DFT results

[r2SCAN with a full core hole] a-GaZnO (Ga:Zn = 5:1), O atom (neighbours Ga at 1.87 Å (which has 5 O), Ga at 1.95 Å (6 O), Ga at 1.98 Å (5 O), Ga at 2.34 Å (4 O); 3.74 Å from the defect) at an O vacancy (charge 0; the missing O was bonded to 3 Ga; nearest metals Ga at 1.5 Å, Ga at 1.6 Å, Ga at 2.2 Å, Ga at 3.1 Å and Zn at 3.5 Å) (remark: such values missed their lab check; a learned potential made the glass): O K-edge absorption onset shift relative to the same atom without the defect = -0.51 eV, O K-edge XAS spectral centroid relative to that of the same atom in the absence of the defect = -0.29 eV
[transition-state theory on HSE06-D3(BJ)//r2SCAN+rVV10 with a ωB97M-V cluster correction] amorphous Si3N4 with 4.3 NH2 and 4.3 NH per nm², etch step (*N)3Si(NH2) + HCl(g) → (*N)3SiCl + NH3(g) (HCl replacing NH2), at the Si that starts bonded to N at 1.72, N at 1.75, N at 1.77 and N at 1.77 Å, whose 1.72 Å bond breaks, 1.16 nm² cell (remark: r2SCAN+rVV10 missed its lab check on barriers; a higher saddle may lie on the way; its edge-sharing tetrahedra may be unusually reactive; one patch of a glass that a learned potential made; one site of one small amorphous model; the saddle covers only a later part of the step; the surface is metastable, as it has a lower form): log10 of the reaction rate per free site in s⁻¹ from the gas phase at 1 Torr and 600 °C = -1.2, decadic logarithm of the barrier-crossing rate constant in s⁻¹ from the adsorbed state at 25 °C = -17.2, decadic logarithm of the barrier-crossing rate constant in s⁻¹ from the adsorbed state at 250 °C = -4.1, decadic logarithm of the barrier-crossing rate constant in s⁻¹ from the adsorbed state at 600 °C = 3.0
[RPBE-D3//r2SCAN+rVV10] SiMeCl3 adsorbed on bare monoclinic HfO2(-111), coverage 0.76 per nm², intact (remark: not checked against measurements; at best metastable, as a reacted form is lower in r2SCAN+rVV10): E_ads (negative for stable adsorption) = -0.97 eV
[HSE06 hybrid DFT] monoclinic ZrO2 [P21/c], Nb on Zr's site next to a vacancy of O, charge +2, spin 1/2, on the O site with 3 Zr at a mean 2.09 Å, about C1 symmetry, nucleus: O with 1 Nb at 2.12 Å and 3 Zr at 2.16 to 2.30 Å, 2.12 Å from the atom with the most spin: ¹⁷O A-tensor eigenvalue of smallest magnitude = -5.50 MHz, ¹⁷O A-tensor eigenvalue of intermediate magnitude = -6.29 MHz, principal component of A(¹⁷O) with the largest absolute value = -18.8 MHz, core contribution to the ¹⁷O Fermi contact term = 2.14 MHz
[r2SCAN meta-GGA] amorphous In-Zn oxide (In:Zn = 1:3), In atom (with a share of the trapped electrons; neighbours O at 2.09, 2.14, 2.15 and 2.23 Å; nearest metal Zn at 2.81 Å; 1.99 Å from the defect) at an O vacancy with one H 2.1 Å away (charge -1; as H on metal; the missing O was bonded to 2 In and 2 Zn; the metals nearest to the vacant site are Zn at 1.7 Å, In at 2.0 Å, Zn at 2.3 Å, In at 2.6 Å and Zn at 2.6 Å) (remark: not checked against measurements; a learned potential made the glass; it may ionize in a larger cell; metals trap two of the electrons, and in HSE06 such forms are almost never as stable as charge +1; without the cell's charged background, about 0.2 eV higher per unit of positive charge; with the core hole its sign may differ): In 1s BE shift (initial state only) vs. mean In BE of the defect-free film = 0.09 eV, change in the atom's initial-state In 1s binding energy on introducing the defect = 0.22 eV
[r2SCAN-D4/SMD//B3LYP-D4] NH4⁺-assisted cleavage by F⁻ of the Si–N bond in a Si(CH3)(OH)2-NHSiH3 cluster representing SiCN in water, associative route in 1 M pre-associated etchant with 3 extra explicit solvent waters (remark: this method missed its lab check; the change with temperature is unreliable; ωB97M-V's Si-N barriers are far below those from measured etch rates): log10 of the reaction rate per bond in 1/s from the Eyring equation at 80 °C with the preassociated etchant complex at 1 M = 3.0
[DD-r2SCAN] 4H-SiC [P63mc], P on Si's site next to a vacancy of Si, on the hexagonal site of Si and the quasi-cubic site of Si, net spin 3 μB at charge 0 and 2 μB at charge -1, in a metastable form at charge 0: (−/0) level relative to the valence band maximum = 1.87 eV, (−/0) level's depth below the conduction band minimum = 1.63 eV
[r2SCAN meta-GGA] Sb at the coincidence interface of Mo(110) with bcc Ta(110), one solute atom per 0.63 nm², matched at 9:8 surface cells, rotated by 19.5°, Ta strained by 1.1% and 1.1% (remark: not checked against measurements; an idealized interface, with no sites tried inside the Ta; an atom of the conductor has entered the other material): segregation energy at the most stable site, relative to a substitutional site in bulk Mo (negative = favorable segregation) = -0.35 eV
[r2SCAN meta-GGA] titanium carbide (TiC) [Fm-3m, #225], Re_i center (remark: not checked against measurements; it pushes an atom of Ti off its site): dissolution energy of Re, referenced to bulk Re = 8.92 eV
[ωB97M-V without VV10//ωB97X-D3(BJ)] gaseous WCl5(NHtBu), name: (tert-butylamido)pentachlorotungsten: electric dipole moment = 5.42 D
[LAK on r2SCAN geometries] amorphous In-Ga oxide (In:Ga = 1:5), O atom (bonded to 1 In and 2 Ga; 3.32 Å from the defect) at interstitial H (charge +1; as a hydroxyl; nearest metals Ga at 2.5 Å, Ga at 2.6 Å, In at 2.7 Å, Ga at 3.2 Å and Ga at 3.4 Å) (remark: such values missed their lab check; a learned potential made the glass; includes a lasting rearrangement of the glass): C_Q (e²qQ/h) of ¹⁷O = 4.36 MHz
[r2SCAN molecular dynamics] free monolayer of h-BN, recoil ejection of N from the surface, kick 25° from the outward normal at a random open azimuth to the N atom, which has 3 N-B bonds to the surface and is outermost, 4.06 nm² cell at 0 K (remark: not checked against measurements): estimated outward kinetic energy of the ejected N atom after a recoil of 20.71 eV = 1.41 eV
[r2SCAN meta-GGA] a-InGaO (In:Ga = 3:1), O atom (bonded to 2 In and 1 Ga; 3.65 Å from the defect) at an O vacancy (charge 0; the missing O was bonded to 4 In; nearest metals In at 1.7 Å, In at 2.2 Å, In at 2.4 Å, In at 2.8 Å and In at 3.3 Å) (remark: such values missed their lab check; a learned potential made the glass; it may ionize in a larger cell): C_Q (e²qQ/h) of ¹⁷O = 5.36 MHz, η (EFG) = 0.13
[DD-r2SCAN] α-quartz SiO2 [P3221], Zr on Si's site next to interstitial O, net spin 1 μB at charge +1 and 0 μB at charge 0 (remark: it has rearranged away from the named sites; one vibration describes it poorly; such values missed their lab check): Huang–Rhys factor on the q = +1 potential energy surface, starting from the q = 0 structure = 74, accepting-mode phonon energy ħΩ for charge state +1, along the +1/0 configuration coordinate = 25 meV, Huang–Rhys factor on the q = 0 potential energy surface, starting from the q = +1 structure = 110, accepting-mode phonon energy ħΩ for charge state 0, along the +1/0 configuration coordinate = 27 meV, full width at half maximum of the emission band at 0 K for electron capture at charge +1 = 0.51 eV, emission FWHM at 0 K for hole capture in charge state 0 = 0.55 eV
[ωB97M-V//ωB97X-D3(BJ)] the gas-phase reaction MoCp2 + Si(OH)(NH2)3 → MoH(OSi(NH2)3)Cp2, second reactant: a molecular model of a silanol on nitride; surface modeled: silicon nitride (remark: not checked against measurements): ΔH‡ (298 K, triplet path, vs. separated reactants) = 117.3 kJ mol⁻¹
[RPBE//rev-vdW-DF2] reaction MoH2Cp2* + O* → MoH2(Cp)* + cyclo[CH(O)CHCHCHCH]* on Mo(110) (remark: this method puts whole depositions too far uphill; an adsorbate's ring lies on the surface, and has nearly left its metal): reaction energy for separately adsorbed reactants and products = 0.97 eV
[rev-vdW-DF2] clean AlN(10-10), ordered monolayer of the thiol C6H6S (R-SH → RS* + H*, R = phenyl, H* on a surface anion), molecular coverage 3.24 nm⁻², 1 per periodic cell (remark: this kind of calculation missed its lab check; such changes were mostly too negative): work function change upon coating (vacuum level shift, no band bending) = -0.46 eV
[TASK on r2SCAN geometries] AlAs (F-43m) with Zn on 3.12% of the Al sites (6.8×10²⁰ cm⁻³), periodic array of neutral dopants, at the undoped r2SCAN lattice, no spin-orbit coupling (remark: not checked against measurements): impurity potential seen by holes 0.17 eV from E_V at a crystal momentum transfer of 0.55 Å⁻¹ (rms matrix element × V_cell) = 71 eV Å³
[r2SCAN meta-GGA] Mg at the Ir/α-Al2O3 coincidence phase boundary, (111) plane of Ir against the Al-terminated (0001) plane of α-Al2O3, most stable interstitial configuration, interfacial area of 0.77 nm² per solute, 3:1 surface-cell matching, rotated 30°, strains of -1.1% and -1.1% applied to Al2O3 (remark: not checked against measurements; an idealized interface, with no sites tried inside the Al2O3; the cell's two interfaces act on each other across the thin layer): solute binding energy relative to a substitutional site in bulk Ir, negative if bound = -0.15 eV
[ωB97M-V/SMD//B3LYP-D4] the aqueous cleavage of the Ge-Si bond of Ge(OH)3-SiH3 (a cluster model of SiGe) by water (helped by H3PO4), 3 further explicit waters, etchant at 1 mol/L, direct path with no adduct (remark: this method missed its lab check): electronic energy ΔE of the prereaction complex referenced to the free reactants = -44.9 kJ mol⁻¹, relative electronic energy of the TS (Ge-O formation, Ge-Si cleavage, 3 H transfers) vs. separated reactants = 130.2 kJ mol⁻¹, electronic energy of the post-reactive complex measured from the reactants at infinite separation = -51.8 kJ mol⁻¹
[r2SCAN-D4/SMD//B3LYP-D4] splitting of Zn(OH)(H2O)2-OZn(OH)(H2O)2 at the Zn-O linkage by aqueous HBr etchant (cluster model for IGZO, ITO and other In, Ga, Zn or Sn oxides), 3 additional explicit water molecules, 1 M pre-associated etchant, alternative to the lowest pathway found, incoming group binds to the metal first (remark: this method missed its lab check; rough, as a constrained structure stands in for a saddle; the metal has fewer neighbors than in many solids, so may react far more easily than its film; the metal may hold too few waters; ωB97M-V's barriers on metals are below measured ones; forms with a further bridge, which can be much lower, were left out): ΔG‡(25 °C, largest rise from reactants or any earlier minimum) = 52.5 kJ mol⁻¹
[r2SCAN meta-GGA] amorphous oxide with a metal composition of In:Ga:Zn = 5:1:6, Zn atom (neighbours O at 1.95, 1.98 and 1.99 Å; H at 1.74 Å; nearest metal Zn at 2.75 Å; 1.74 Å from the defect) at an O vacancy holding one H (charge +1; as H on metal; the missing O was bonded to 3 In and 1 Zn; nearest metals Zn at 2.0 Å, In at 2.3 Å, In at 2.4 Å, In at 2.8 Å and In at 2.8 Å) (remark: not checked against measurements; a learned potential made the glass; without the cell's charged background, about 0.2 eV higher per unit of positive charge; with the core hole its sign may differ): Zn 1s BE shift (initial state only) vs. mean Zn BE of the defect-free film = 0.77 eV, change in the atom's initial-state Zn 1s binding energy on introducing the defect = 0.52 eV
[HSE06//r2SCAN+rVV10] hydroxyl-terminated bixbyite Y2O3(111) (3.1 bridging OH nm⁻²) with an additional 3.1 HCl nm⁻² adsorbed, cell area 1.94 nm² (remark: a rebuilt layer, which a real surface needn't reach): E_VBM − E_vac for the upper half of the slab = -6.80 eV, lowest unoccupied state in the upper half of the slab, referenced to the vacuum level = -1.57 eV
[HSE06 hybrid DFT] a C vacancy near the interface of SiO2 on 4H-SiC(1-100), 0.2 Å into the 4H-SiC from interface 2, at a site bonded to 1 O + 3 Si (remark: one site in one model; a metastable level; the defect moves or rebonds away from this site; includes a wider rearrangement of the stack; this method missed its lab check; includes rebonding): ε_vert(+2 → +1) − E_VBM of 4H-SiC = 3.24 eV, reorganization energy in the final charge state, q = +2 → +1 = 2.70 eV, 1D configuration coordinate offset ΔQ, charge states +2/+1 = 12.9 amu^½ Å
[DFT-LDA] antiparallel bilayer of CaCl2 in the CdI2 structure undergoing interlayer sliding from AbC AcB to AbC BaC stacking, stacking written from the bottom layer up, anion sites capitalized (remark: the same calculation in r2SCAN+rVV10 missed its lab check): shear domain wall thickness in the FK model = 2.73 nm
[r2SCAN meta-GGA] Sn atom occupying an Ta site in amorphous Ir45Ta55, mean of the per-site values (remark: not checked against measurements; a learned potential made the glass; only 2 sites gave a value): energy of substitution with Sn and Ta chemical potentials taken from the bulk elements = 0.88 eV
[HSE06 hybrid DFT] bilayer of a-Al2O3 on top of a-SiO2, Si atom (bonded to 4 O at 1.59 to 1.83 Å; 2.3 Å from the defect's centre; 2.2 Å into the amorphous SiO2 from the interface) at an O vacancy (charge +2; 3.1 Å into the amorphous SiO2 from the interface) in a stack (remark: one small model of the interface; atoms move off their sites): ground-state intrinsic atomic orbital charge q_IAO of Si = 1.82 e
[r2SCAN+rVV10] (0001) face of GaN with three quarters of its outermost gallium atoms bound to OH and the remainder to H2O, C atom (in C5HF6O2, which has no bond to the surface; bonded to O and 2 C; one of 2 alike) of reacted hexafluoroacetylacetone (enol) (split into C5HF6O2 (with no bond to the surface) and H (on O)), adsorbate coverage of 0.95 per nm² (remark: the slab has an unscreened polarization field; the surface is metastable, as it has a lower form; other products may be lower): internuclear distance of the carbon-oxygen bond = 1.24 Å, shortest C-C bond distance = 1.41 Å, maximum bond distance r_max(C–C) = 1.54 Å, vertical offset Δz from the highest non-H atom of the pre-adsorption surface = 2.8 Å
[rev-vdW-DF2//r2SCAN+rVV10] H-terminated Ge(110), reaction GeH3SiH3(g) + H* → SiH3* + GeH4(g) (exchange with a surface group; the two bonds swap partners) at a surface Ge atom, surface supercell of 1.36 nm² (remark: not checked against measurements): adsorption energy of the reactant before it reacts (negative values mean binding) = -0.23 eV, energy of reaction between isolated reactants and isolated products = -0.22 eV, ΔE_rxn from the separated reactants to the adsorbed products, prior to desorption = -0.37 eV, energy required to desorb the gaseous product = 0.16 eV
[HSE06 ΔSCF on r2SCAN geometries] amorphous oxide with a metal composition of In:Ga:Zn = 1:2:1, Ga atom (neighbours O at 1.83, 1.86 and 1.92 Å; H at 1.54 Å; nearest metal In at 3.09 Å; 1.54 Å from the defect) at an O vacancy holding two H (charge 0; as two H on metals; the missing O was bonded to 2 Ga and 1 Zn; nearest metals Ga at 1.7 Å, Zn at 2.6 Å, Ga at 2.6 Å, Ga at 3.1 Å and Ga at 3.1 Å) (remark: not checked against measurements; a learned potential made the glass; includes a lasting rearrangement of the glass): XPS chemical shift ΔE_b of the Ga 2p level relative to its mean in the defect-free film = 0.18 eV
[ωB97M-V/SMD//B3LYP-D4] the first transition state in the aqueous cleavage of the Si-C bond of Si(OH)2F-CH3 (a cluster model of a low-k organosilicate) by F⁻ with NH4⁺, 3 further explicit waters, etchant at 1 mol/L, its parts already together, associative path; at this point: Si-F forms: WBI of the Si–C bond to the leaving group = 0.78, intrinsic atomic orbital partial charge on the central silicon atom = 1.87 e, IAO charge on the leaving C = -0.94 e, forming-bond Si–F Wiberg index = 0.18
[B3LYP-D4/C-PCM] the second transition state in the aqueous oxidation of the Si-Ge bond of Si(GeH3)2(OH)-GeH3 (a cluster model of SiGe) by H2SO5, 3 further explicit waters, etchant at 1 mol/L, its parts already together, multistep oxidation; at this point: Ge-O forms, Si-Ge breaks, O-O breaks and 2 H transfers: d(Si–Ge) for the bond to the leaving group = 2.461 Å, imaginary frequency magnitude = 348 cm⁻¹